## initially clean GaAs(110) after adsorption of 4.4 F atoms per nm², removal of one surface atom as GaF(g), 1.35 nm² cell
rev-vdW-DF2//r²SCAN+rVV10 results
remark: not checked against measurements; a rebuilt layer, which a real surface needn't reach; an upper bound
removal energy of the most easily removed site found, with surface species providing any ligands: 2.56 eV

## initially clean InP(110) after adsorption of 10.9 Cl atoms per nm², removal of one surface atom as InCl3(g), 1.47 nm² cell
RPBE//r²SCAN+rVV10 results
remark: not checked against measurements; a rebuilt layer, which a real surface needn't reach; an upper bound
removal energy of the most easily removed site found, with surface species providing any ligands: 0.11 eV

## α-cristobalite SiO2(101) surface, reconstructed and NH2-decorated, after 4.9 HCl/nm² have adsorbed, removal of one surface atom as SiCl4(g), 1.63 nm² cell
r²SCAN+rVV10 results
remark: not checked against measurements; an upper bound; the surface is metastable, as it has a lower form
removal energy of the most easily removed site found, with surface species providing any ligands: 6.82 eV

## HBr adsorbed on clean Si(100)-p(2×2) with tilted dimers, 6.8 molecules nm⁻², removal of one surface atom as SiBr3(g), 1.18 nm² cell
rev-vdW-DF2//r²SCAN+rVV10 results
remark: not checked against measurements; a rebuilt layer, which a real surface needn't reach; an upper bound
removal energy of the most easily removed site found, with surface species providing any ligands: 2.99 eV

## initially clean In0.5Ga0.5As(110) after adsorption of 11.0 Cl atoms per nm², removal of one surface atom as InCl3(g), 1.46 nm² cell
rev-vdW-DF2//r²SCAN+rVV10 results
remark: not checked against measurements; a rebuilt layer, which a real surface needn't reach; an upper bound; the alloy is an ordered stand-in
removal energy of the most easily removed site found, with surface species providing any ligands: 1.13 eV

## diamond(100)-(2×1), with one H on each dimer atom, after replacing 15.8 H per nm² by F, removal of one surface atom as CF(g), 1.01 nm² cell
rev-vdW-DF2//r²SCAN+rVV10 results
remark: not checked against measurements; an upper bound
removal energy of the most easily removed site found, with surface species providing any ligands: 8.46 eV

## bare Rh(100) following hydrogen adsorption, 10.5 × 10¹⁴ cm⁻² H added, removal of one surface atom as Rh(g), 1.15 nm² cell
rev-vdW-DF2//r²SCAN+rVV10 results
remark: not checked against measurements; an upper bound; r2SCAN+rVV10's magnetism here may be an artefact
removal energy of the most easily removed site found, with surface species providing any ligands: 6.83 eV

## initially bare tetragonal SrTiO3(001), SrO-ended, after adsorbing 14.9 HCl per nm², removal of one surface atom as TiCl4(g), 1.21 nm² cell
rev-vdW-DF2//r²SCAN+rVV10 results
remark: not checked against measurements; a lower structure may exist; a rebuilt layer, which a real surface needn't reach; an upper bound
removal energy of the most easily removed site found, with surface species providing any ligands: 5.82 eV

## initially adsorbate-free anatase TiO2(001) with 10.9 × 10¹⁴ O atoms/cm² replaced, 2 F for each O, removal of one surface atom as TiF4(g), 1.28 nm² cell
RPBE//r²SCAN+rVV10 results
remark: not checked against measurements; a rebuilt layer, which a real surface needn't reach; an upper bound; the starting surface has a lower form
removal energy of the most easily removed site found, with surface species providing any ligands: -0.31 eV

## monolayer H-terminated Ge(110) (one H per top Ge atom) after uptake of a further 4.4 H atoms per nm², removal of one surface atom as GeH3(g), 1.36 nm² cell
RPBE//r²SCAN+rVV10 results
remark: not checked against measurements; a rebuilt layer, which a real surface needn't reach; an upper bound
removal energy of the most easily removed site found, with surface species providing any ligands: 2.14 eV

## rearranged form of fluorinated α-Al2O3(1-102), with terminal F and bridging F, after replacing 4.9 O per nm² by 2 F each, removal of one surface atom as AlF3(g), 1.22 nm² cell
HSE06//r²SCAN+rVV10 results
remark: not checked against measurements; a rebuilt layer, which a real surface needn't reach; an upper bound
removal energy of the most easily removed site found, with surface species providing any ligands: 2.87 eV

## initially bare Ir(100), after adsorbing 13.6 S per nm², removal of one surface atom as Ir(g), 1.18 nm² cell
RPBE//r²SCAN+rVV10 results
remark: not checked against measurements; a rebuilt layer, which a real surface needn't reach; an upper bound
removal energy of the most easily removed site found, with surface species providing any ligands: 6.33 eV

## Si0.5Ge0.5(100) p(2×2) buckled-dimer surface with 0.8 O atoms nm⁻² adsorbed on the initially clean surface, removal of one surface atom as Si(g), 1.23 nm² cell
HSE06//r²SCAN+rVV10 results
remark: not checked against measurements; a rebuilt layer, which a real surface needn't reach; an upper bound; one random arrangement of the alloy
removal energy of the most easily removed site found, with surface species providing any ligands: 5.15 eV

## H-passivated 4H-SiC(000-1), one H on each outermost C, after 24.4 O per nm² have been taken up, removal of one surface atom as Si(g), 0.98 nm² cell
r²SCAN+rVV10 results
remark: not checked against measurements; a rebuilt layer, which a real surface needn't reach; an upper bound; on the hexagonally stacked one of this polytype's two terraces
removal energy of the most easily removed site found, with surface species providing any ligands: 12.35 eV

## H/β-Si3N4(10-10) (3.0 adatoms per nm² on the initially bare surface), removal of one surface atom as NH3(g), 1.32 nm² cell
r²SCAN+rVV10 results
remark: not checked against measurements; a rebuilt layer, which a real surface needn't reach; an upper bound
removal energy of the most easily removed site found, with surface species providing any ligands: 5.82 eV

## bare Ag(100) following oxygen adsorption, 3.0 × 10¹⁴ cm⁻² O added, removal of one surface atom as AgO(g), 1.33 nm² cell
RPBE//r²SCAN+rVV10 results
remark: not checked against measurements; an upper bound
removal energy of the most easily removed site found, with surface species providing any ligands: 3.39 eV